DFT results

cluster of 4 W atoms on a WS2 monolayer, lowest-energy isomer identified, without surface reaction | GGA-PBEsol (remark: the same calculation in r2SCAN+rVV10 missed its lab check; the intact adatom is only metastable; rests on an intact structure that is metastable against reacting with the surface) | binding energy per atom against isolated adatoms (positive if bound): 3.52 eV | energy to detach one atom as an isolated adatom: 5.73 eV
clean (100) surface of germanium with p(2×2) ordering of buckled dimers, surface Ge atom (bonded to 3 Ge, and to N of the adsorbate; 0.3 Å below the adsorbate-free surface's top heavy atom) beside the adsorbed product of the step SiH3(NiPr2) → SiH3* + NiPr2*, coverage = 0.78/nm2 | HSE06 ΔSCF on r2SCAN+rVV10 geometries (remark: its lab check passed, but had no case like this; a 3p hole stands in for the 3d one; the product may have lower forms) | core-level Ge 3d5/2 binding energy (from the vacuum level of the adsorbate-free surface, calibrated to one measured line): 34.27 eV | core-level Ge 3d5/2 binding-energy shift (relative to the substrate's own line): 0.45 eV
the reaction C2H5* → CH3* + CH2* on Mo/Si-terminated tetragonal MoSi2(110) | rev-vdW-DF2 (remark: not checked against measurements) | reaction energy (each species adsorbed separately): -0.04 eV
EtOH adsorbed on TiN(111), with a full layer of F in the places of the next N, coverage 1.08 per nm², intact | rev-vdW-DF2 (remark: not checked against measurements; an idealized termination) | adsorption energy (negative if bound): -0.23 eV
the reaction Ir(CH2CHCH2)(CO)3(g) + 9 H2O(g) → Ir(s) + 6 CO2(g) + 23/2 H2(g) | rev-vdW-DF2 (remark: this method missed its lab check, putting depositions too far uphill) | electronic reaction energy: 2.20 eV | reaction free energy with each gas at 1 bar (200 °C): -3.32 eV | reaction free energy with each gas at 1 bar (300 °C): -4.05 eV | reaction free energy with each gas at 1 bar (400 °C): -4.82 eV
ZrSSe on ZrSe2 with the Se plane at the interface (Se-Zr-S upward), AbC AbC stacking, site letters run upward, cations lowercase and anions uppercase, layers constrained to equal in-plane lattice constants | rev-vdW-DF2 (remark: not checked against measurements; sensitive to the choice of valence shells) | interlayer spacing between the facing atomic planes: 2.963 Å
amorphous In-Ga-Zn oxide (In:Ga:Zn = 1:1:4), Ga atom (bonded to 4 O; 3.47 Å from the defect) at interstitial H (charge +1; as a hydroxyl; nearest metals Zn at 2.4 Å, Ga at 2.4 Å, Zn at 2.6 Å, In at 2.7 Å and Ga at 2.8 Å) | r2SCAN meta-GGA (remark: not checked against measurements; a learned potential made the glass; includes a lasting rearrangement of the glass; without the cell's charged background, about 0.2 eV higher per unit of positive charge; with the core hole its sign may differ) | initial-state Ga 1s binding-energy shift (relative to its element's mean in the defect-free film): -0.15 eV | initial-state Ga 1s binding-energy shift (relative to the same atom without the defect): -0.10 eV
hexagonal lanthanum oxide, strontium–aluminum defect pair (Sr_{La}–Al_{La}), charge -1, C1 but nearly Cs symmetry, local vibrational mode: the 2nd highest of 4, mostly of atoms other than the defect's Al | HSE06 at r2SCAN's lattice (remark: its lab check passed, but had no case like this) | harmonic wavenumber: 666 cm-1
GaN in P63mc, ordered alloy with Sc on 1 of 8 Ga sites, wurtzite structure, neutral Ga7ScN8 cell of symmetry P3m1, in tension along [0001], other stresses relaxed | r2SCAN meta-GGA | transverse strain (along [2-1-10], at 1% tensile strain): -0.2 % | transverse strain (along [2-1-10], at 2.5% tensile strain): -0.5 % | transverse strain (along [2-1-10], at 5% tensile strain): -1.0 % | transverse strain (along [2-1-10], at 7.5% tensile strain): -1.4 % | transverse strain (along [2-1-10], at 10% tensile strain): -1.7 % | transverse strain (along [2-1-10], at 12.5% tensile strain): -1.9 %
rutile tin dioxide, mercury atom occupying a tin lattice site (Hg_{Sn}), +1 charge state, S = 1/2, approximate C2h symmetry | DD-PBE0 on HSE06 geometries | net spin on all the Hg atoms: 0.16 electrons | net spin on all the O atoms: 0.85 electrons | net spin on all the Sn atoms: -0.01 electrons
HfN (hafnium nitride) in Fm-3m, osmium atom occupying a nitrogen lattice site (Os_{N}), rich limits from the elemental reference phases or the onset of spontaneous vacancy formation, neglecting secondary compound phases | optB86b-vdW on r2SCAN geometries (remark: not checked against measurements) | solution energy (Hf-rich, Os from bulk Os): 5.02 eV | solution energy (N-rich, Os from bulk Os): 6.68 eV
monoclinic HfO2(-111) hydroxylated to 2.3 terminal OH/nm² and 2.3 bridging OH/nm², reaction O-H* + ZnMe2 → O-ZnMe* + CH4 (first ligand exchange), simulation cell of area 1.31 nm² | HSE06-D3(BJ)//r2SCAN+rVV10 (remark: r2SCAN+rVV10 missed its lab check on barriers; the reference surface relaxed to a lower form) | activation barrier (from the adsorbed state): 1.05 eV | transition-state energy (relative to the separated reactants): -0.40 eV | reverse barrier (from the adsorbed products): 1.29 eV | overall barrier (largest rise from any state to a later one, desorption included): 1.05 eV
zinc-blende silicon carbide, platinum at an interstitial site (Pt_{i}), q = +2, no scattering by free electrons or holes | r2SCAN + T-matrix and Boltzmann transport (remark: this method missed its lab check on dopants that give free carriers; the defect's scattering is probably a little low; may not be converged in the phonon mesh; rough, as it's largely extrapolated to long waves) | lattice thermal conductivity at 300 K (1e21 defects/cm³): 33.7 W/(m K)
B transport along the Σ9 (221)[1-10] symmetric tilt GB in bcc Mo | GGA-PBEsol (remark: the same calculation in r2SCAN missed its lab check) | migration barrier of the interstitial B (along [1-10]): 1.50 eV | migration barrier of the interstitial B (along [11-4]): 2.33 eV
anatase cell of 16 TiO2 units with 1 B and 1 Ta occupying Ti positions, lowest-energy configuration found, zero stress, space group P1, axes of the ideal anatase cell with a ≤ b | r2SCAN+rVV10 (remark: this method missed its lab check; the cell is polar, so this may be a frozen ferroelectric's response) | soft-mode frequency along a: 262 cm-1 | soft-mode frequency along b: 258 cm-1 | soft-mode frequency along c: 313 cm-1 | soft-mode share of the ionic permittivity along a: 0.16 | soft-mode share of the ionic permittivity along b: 0.32 | soft-mode share of the ionic permittivity along c: 0.13
interstitial F in amorphous In-Ga-Zn oxide (In:Ga:Zn = 1:3:2), mean over sites | HSE06 + transition-state theory with r2SCAN prefactors (remark: a learned potential made the glass; not checked against measurements; a lower hop is often missed; one hop doesn't show how mobile it is) | log10 of the lowest-barrier hop's rate per second (charge -1, F moves to another place, at 100 °C): -2.3 | log10 of the lowest-barrier hop's rate per second (charge -1, F moves to another place, at 250 °C): 2.1 | log10 of the lowest-barrier hop's rate per second (charge -1, F moves to another place, at 400 °C): 4.5
one Kr atom on free-standing monolayer h-BN with a 16-atom hole (four rings, fused as in pyrene) whose 10 rim atoms each carry one H, relaxed defect not equivalent on both faces, the upper face chosen by convention | rev-vdW-DF2 on r2SCAN+rVV10 geometries (remark: r2SCAN+rVV10 missed its lab check on the few such cases measured) | adsorption energy (in its physisorption well on the way in from above, negative if bound): -0.128 eV
shorted capacitor of wurtzite Al0.67Sc0.33N (0001) on Ti-ended TiN(111) and under W(110), 8 cation planes thick, ordered alloy with zigzag chains of the rarer cation, rock-salt TiN and bcc W strained to fit the film, abrupt single-domain model, polarized away from the top interface | LDA on r2SCAN+rVV10 geometries (remark: not checked against measurements; the bottom electrode is strained by up to 5.6%) | out-of-plane electric field in the film (negative if it opposes the polarization): 3.9 MV/cm
Zn4SeS3 in P-43m, silicon at an interstitial site (Si_{i}), ordered phase of the alloy | r2SCAN meta-GGA | Bader charge of the Si atom (defect charge +2): 0.92 e | Bader charge of the Si atom (defect charge +1): 0.92 e | Bader charge of the Si atom (defect charge 0): 0.75 e | Bader charge of the Si atom (defect charge -1): 0.39 e | Bader charge of the Si atom (defect charge -2): 0.26 e
F-terminated α-Al2O3(0001) (15.3 F/nm²), ligand transfer F* + AlCl(CH3)2 → CH3* + AlFCl(CH3), which hands CH3 to a top Al atom (originally bonded to 3 O and 3 F; already with 2 CH3 in place of as many F), cell area 1.37 nm² | ωB97M-V//r2SCAN+rVV10 (remark: not checked against measurements) | adsorption energy before reaction (negative if bound): -0.50 eV
HF attack with Si–N bond breaking at the SiF2-NH site of a SiF2NH(SiH2NH)3 ring cluster representing silicon nitride in aqueous medium, associative attack at 1 molar etchant, with 3 more water molecules included explicitly | B3LYP-D4/C-PCM (remark: this method missed its lab check; ωB97M-V's Si-N barriers are far below those from measured etch rates) | Gibbs energy rise at 25 °C (between the two points that set ωB97M-V's barrier): 43.5 kJ/mol
amorphous Ga-Zn mixed oxide with a molar Ga-to-Zn ratio of 1:2, Zn atom (bonded to 4 O; 3.35 Å from the defect) at an O vacancy (charge 0; the missing O was bonded to 1 Ga and 3 Zn; nearest metals Zn at 1.5 Å, Ga at 1.7 Å, Zn at 2.2 Å, Zn at 2.2 Å and Zn at 3.3 Å) | HSE06 on r2SCAN geometries (remark: such values missed their lab check; a learned potential made the glass) | quadrupole coupling C_Q of ⁶⁷Zn: -20.1 MHz
amorphous In-Ga-Zn-O (In:Ga:Zn = 3:2:1), Zn atom (bonded to 4 O at 1.89 to 2.06 Å), no defects, quench #6 | r2SCAN with semicore states (remark: such values missed their lab check; a learned potential made the glass) | quadrupole coupling C_Q of ⁶⁷Zn: -22.8 MHz
wurtzite aluminum nitride in P63mc, potassium atom occupying an aluminum lattice site (K_{Al}), spin magnetic moments of 1 and 0 μB in charge states -1 and -2, respectively | DD-r2SCAN (remark: such values missed their lab check) | emission width at 0 K (electron capture at charge -1): 0.55 eV | emission width at 0 K (hole capture at charge -2): 0.51 eV